Computed values

With PBE, we obtain for CrMo$_{3}$N$_{4}$ in #10 (biaxially strained by +1% in the (001) plane) (remark: doubtful) a N(E) within ~0.2 eV of E$_{F}$ of 0.528 states/eV per atom, a strain energy of 3.921 meV per atom and a mean in-plane normal stress in the tension-positive convention of 6.425 GPa.
With LDA, we obtain for ZnIn2SiO6 in I4/m a ρ of 6.952 g/cm3, a nearest-neighbor distance averaged over all atoms of 1.852 angstrom, a cell length a of 5.323 angstrom, a c lattice constant of 7.066 angstrom and a ⟨d⟩ from the Zn site to its 6 NNs of 2.049 angstrom.
Calculations on ordered Hf$_{0.75}$Zr$_{0.25}$O$_{2}$ in #10 with revPBE yield a direction-averaged hole mass m$_{h}$ (harmonic mean) of 1.971 mₑ.
Calculations on ordered CdSe$_{0.5}$Te$_{0.5}$ in #166 (uniaxial strain ∥ [0001]: -1.2%) with revPBE+D3(BJ) yield a N(E) within ~0.2 eV of E$_{F}$ of 0.311 states/eV per atom, an avg. Fermi velocity v$_{F}$ of 4.404 10⁵ m/s, a strain energy of 0.719 meV per atom and an axial stress under uniaxial loading (tensile positive) of -0.691 GPa.